crystal; space group; functional; result
hexagonal LiHoSn; No. 186; r2SCAN; "Ho 5d PDOS at EF (states/eV/Ho atom) 0.40; Sn 5s PDOS at EF (states/eV/Sn atom) 0.002; Sn 5p PDOS at EF (states/eV/Sn atom) 0.082"
hexagonal Zr₂NiAs₂; No. 194; r2SCAN; "Zr 4d PDOS at EF (states/eV/Zr atom) 0.31; Ni 3d PDOS at EF (states/eV/Ni atom) 0.079; As 4s PDOS at EF (states/eV/As atom) 0.003; As 4p PDOS at EF (states/eV/As atom) 0.027"
Pd5Pt2Zn4; C2/m; r2SCAN; "Pd 4d PDOS at EF (states/eV/Pd atom) 0.30; Pt 5d PDOS at EF (states/eV/Pt atom) 0.36; Zn 3d PDOS at EF (states/eV/Zn atom) 0.007"
rhombohedral Sb₄Te₃; No. 166; r2SCAN+rVV10; "Sb 5s PDOS at EF (states/eV/Sb atom) 0.002; Sb 5p PDOS at EF (states/eV/Sb atom) 0.034; Te 5s PDOS at EF (states/eV/Te atom) 0.003; Te 5p PDOS at EF (states/eV/Te atom) 0.017"